Computed values

rVV10 gives triclinic As$_{2}$SnSe$_{5}$ (space group P1, triclinic) (remark: without LO-TO splitting) a highest optical phonon frequency at Γ of 247 1/cm.
r2SCAN gives NaLi3Sr2S4 (space group Cm) (on the lattice of NaLi3Sr2Se4) (remark: without LO-TO splitting) a highest optical phonon frequency at Γ of 337 1/cm.
PET-MAD-S 1.6 (machine-learned potential) predicts that δ-AuSn (space group P63/mmc) (+0.5% uniaxial strain along [0001]) (remark: without LO-TO splitting) has a highest optical phonon frequency at Γ of 156 1/cm.
PET-OMat-S (machine-learned potential) predicts that monoclinic GaAl$_{2}$As$_{2}$Sb (space group Cm, monoclinic) (remark: without LO-TO splitting) has a highest optical phonon frequency at Γ of 342 1/cm.
LDA predicts that trigonal dititanium nitride (Ti$_{2}$N) (space group P-3m1, trigonal) (remark: without LO-TO splitting) has a highest optical phonon frequency at Γ of 609 1/cm.
r2SCAN gives monoclinic lanthanum ditelluride (LaTe$_{2}$) (space group C2/m, monoclinic) (uniaxial [100] strain of +0.75%) (remark: without LO-TO splitting) a highest optical phonon frequency at Γ of 152 1/cm.
PET-OMat-S+D3(BJ) (machine-learned potential) predicts that VPO5 (space group P4/nmm) (remark: without LO-TO splitting) has a highest optical phonon frequency at Γ of 1091 1/cm.
r2SCAN+D3(BJ) gives tetragonal MgHgZn$_{2}$S$_{4}$ (space group I-42m, tetragonal) (remark: without LO-TO splitting) a highest optical phonon frequency at Γ of 386 1/cm.